amorphous SiO2 with 4.1 OH per nm², reaction O-H* + Ru(acac)3 → O-Ru(acac)2* + Hacac (Ru(acac)3 = tris(acetylacetonato)ruthenium) at a full inhibitor layer of (dimethylamino)trimethylsilane (bound by SiMe3(NMe2) + H* → SiC3H9* + C2H7N; 2.8 per nm²), less one molecule per cell,, 1.45 nm² cell, gas at 10 Pa by transition-state theory on r2SCAN+rVV10 (remark: not checked against measurements; crowded by its periodic images; from a constrained structure, not a true saddle; one patch of a glass that a learned potential made; the slab has a lower form; the top may be a constrained point on the way into the layer; with estimated vibrations) → Arrhenius activation energy of the reaction from the adsorbed state (250 °C) 1.75 eV, log10 of the prefactor of the reaction from the adsorbed state in s⁻¹ (250 °C) 10.5, log10 of the rate constant of the reaction from the adsorbed state in s⁻¹ (250 °C) -6.3
non-crystalline InGaZnO<sub>4</sub> formed by cooling at 270 kelvin per picosecond, In atom (neighbours O at 2.09, 2.16, 2.21, 2.24 and 2.25 Å; H at 1.97 Å; nearest metal In at 3.19 Å; 1.97 Å from the defect) at an O vacancy holding one H (charge 0; as H on metal; the missing O was bonded to 2 In and 1 Ga; nearest metals In at 2.0 Å, Zn at 2.2 Å, Zn at 2.6 Å, Zn at 2.7 Å and Ga at 2.9 Å) by r2SCAN (remark: a learned potential made the glass; it may ionize in a larger cell) → net s spin on the atom (in its PAW sphere) 0.001 electrons, net p spin on the atom (in its PAW sphere) 0.003 electrons, net d spin on the atom (in its PAW sphere) 0.002 electrons